When a Ru atom (in C14H17Ru; bonded to 7 C, and to 3 Ta of the surface) of reacted Ru(EtCp)2 (split into C14H17Ru (on Ta) and H (on Ta)) on uncovered (110) face of tantalum (at a coverage of 0.81/nm²) is calculated with r2SCAN ΔSCF on r2SCAN+rVV10 geometries (remark: not checked against measurements; other products may be lower; less sure for a transition metal in a compound), the core-level Ru 3d5/2 binding-energy shift (relative to Ru bonded to 10 C in gaseous Ru(EtCp)2, after adding the adsorbate-free surface's work function) is -0.94 eV, the initial-state part of the Ru 3d5/2 shift (relative to Ru bonded to 10 C in gaseous Ru(EtCp)2, after adding the adsorbate-free surface's work function) is 1.93 eV and the final-state (screening) part of the Ru 3d5/2 shift (relative to Ru bonded to 10 C in gaseous Ru(EtCp)2, after adding the adsorbate-free surface's work function) is -2.87 eV.